Task: estimate the DFT (r2SCAN) result for CsWAsO6 (Ima2, #46).
Answer: distance to the convex hull 10 meV/atom, atomisation energy per atom 5.15 eV/atom, ρ_calc 6.59 g cm⁻³ and formation energy per atom including spin-orbit coupling -1.968 eV/atom